Simulation summary

Q: What does r2SCAN+rVV10 give for the etch step (*O)3SiF + HF(g) + NH3(g) → (*O)2SiF2 + *OH + NH3(g) (HF breaking the Si-O back bond, with NH3 as the proton's relay) on F/α-cristobalite SiO₂(101) at a coverage of 4.9 nm⁻² (1.63 nm² surface cell) (remark: the saddle covers only a later part of the step)?
A: The Si-F distance at the transition state (a bond that the reaction forms) is 1.59 Å, the N-H distance at the transition state (a bond that the reaction forms) is 1.02 Å, the O-H distance at the transition state (a bond that the reaction forms) is 1.52 Å, the fluorine–hydrogen separation in the transition state for the bond that breaks is 2.34 Å, the nitrogen–hydrogen separation in the transition state for the bond that breaks is 1.11 Å and the silicon–oxygen separation in the transition state for the bond that breaks is 2.30 Å.

Q: What does r2SCAN+rVV10 give for the etch step (*Si)2(*SiF)SiF + HF(g) → (*Si)(*SiF)SiF2 + *SiH (HF breaking the Si-Si back bond; biaxially strained by -2%) on dimerized Si(100)-(2×1) with one terminal Si-F bond per dimer atom (1.14 nm² surface cell)?
A: The Si-F distance at the transition state (a bond that the reaction forms) is 1.88 Å, the Si-H distance at the transition state (a bond that the reaction forms) is 1.94 Å, the fluorine–hydrogen separation in the transition state for the bond that breaks is 1.06 Å, the scissile Si–Si bond length in the transition-state geometry is 2.73 Å and the lower bound on the wavenumber of the unstable (imaginary) mode at the TS is 521 cm^-1.